DFT results

Within HSE06-D3(BJ)//r2SCAN+rVV10, the etch step (*N)3SiF + HF(g) + NH3(g) → (*N)2SiF2 + *NH + NH3(g) (HF breaking the Si-N back bond, with NH3 as the proton's relay) on a-Si$_3$N$_4$ with 4.3 NH$_2$/nm² and 4.3 NH/nm² (site: Si, initial bonds: F 1.61 Å, N 1.74 Å, N 1.74 Å, N 1.75 Å, bond broken: 1.74 Å, cell area: 1.16 nm²) (remark: one patch of a glass that a learned potential made; one site of one small amorphous model; the surface is metastable, as it has a lower form) is found to have a theoretical pre-reaction bandgap of the thin slab with surface states of 4.51 eV, an energy of the highest occupied state of the initial slab, referenced to vacuum of -5.37 eV and a slab LUMO energy vs. vacuum before the reaction step of -0.86 eV.